Calculated properties

Compound & Space group & Theory & Average volume per atom [Å3/atom] \\
\hline
Ag1 Cu1 In4 & I422, No. 97 & r2SCAN & 20.9 \\
Pt1 Sn1 Te4 & C2/m, No. 12 & PBE+D3(BJ) & 27.3 \\